Simulation summary

With r2SCAN+rVV10, we obtain for the reaction O-Ge(OMe)3* + Sb(SiMe3)3 → O-Ge(OMe)2(Sb(SiMe3)2)* + SiMe3(OMe) (ligand swap with a co-reactant; following O-H* + Ge(OMe)4 → O-Ge(OMe)3* + MeOH; the grafted Ge is bonded to one O of the surface) on hydroxylated α-cristobalite SiO₂(101) with 4.9 single silanols per nm² (1.63 nm² cell) a TS distance between the Ge and Sb atoms that become bonded of 2.64 Å, a TS distance between the Si and O atoms that become bonded of 2.10 Å, a TS bond length of the Sb–Si bond that is cleaved of 2.67 Å, a TS bond length of the Ge–O bond that is cleaved of 1.99 Å and a lower bound on the imaginary frequency of the transition state of 76 cm⁻¹.